First-principles data

HSE06 predicts that Sn2AlFe4V in No. 166 (remark: doubtful: it includes the strain energy of another functional's geometry) has an energy of formation of 0.44 eV/atom. PBEsol predicts that V5Si in No. 166 (remark: doubtful: the cells may differ in a second way, such as a distortion that only some of them made, so their differences needn't come from the stated change) has a density of states within about 0.2 eV of the Fermi level of 0.917 states/eV per atom. r2SCAN predicts that stannite Cu2HgGeTe4 in I-42m has a lattice constant a of 6.187 Å, a lattice constant c of 11.98 Å, a density of 6.594 g/cm³ and a mean distance to the nearest neighbour of 2.613 Å. Experimentally, it has a = 6.114, c = 11.928 Å (tetragonal) and a density of 6.783 g/cm³ (stannite, 300 K, X-ray). PET-OMAD-S (machine-learned potential) predicts that Sc3IrIn2Al3 in P-62m (remark: without LO-TO splitting) has a top optical phonon of 354 cm-1.